AlInB4N2Sb4 (Cm) by PBEsol (remark: doubtful: the average over energy may be far from the value at the Fermi level itself, and can even change the other way) -> electronic density of states near the Fermi level (within about 0.4 eV) 0.118 states/eV per atom
Pb3CdS2Se2 (R3m), P substituting for S (next to 3 Cd and 3 Pb), 1 in 8 by HSE06 -> computed largest energy gap near the Fermi level 0.905 eV, computed electronic gap between occupied and empty levels 0.000 eV
In2Y6CO (Fm-3m), neutral point defect Vac_In, 30 atoms per supercell by PBEsol -> electronic density of states near the Fermi level (within about 0.4 eV) 0.641 states/eV per atom
Zn7Nb6 (R-3m), point defect Zr_Nb (15-fold site), on 1 of 24 sublattice sites by HSE06 -> ΔE_sub -0.15 eV
ordered Ba0.5Sr0.25Ca0.25 (P4mm), point defect Cs_Ba (next to 8 Ba, 4 Ca and 2 Sr), on 1 of 16 sublattice sites by r²SCAN+SOC -> electronic density of states near the Fermi level (within about 0.4 eV) 1.339 states/eV per atom
ZrYHCl (R3m), (11-20) surface plane, 7.0 Å thick film by optB88-vdW -> CBM depth below vacuum 2.98 eV
Ti5Si (Cmmm), (100) surface plane, 5.9 Å thick film by r2SCAN -> surface energy γ 1.83 J m-2
TiZrHfS6, point defect Cl_S (next to 2 Hf and 1 Zr) in a sheet, doped with 8.33% chlorine by LDA+SOC (remark: doubtful) -> total spin moment per cell 0.333 μ_B, highest spin moment of any atom 0.117 μ_B, highest atom-resolved orbital moment m_L in absolute value 0.001 μ_B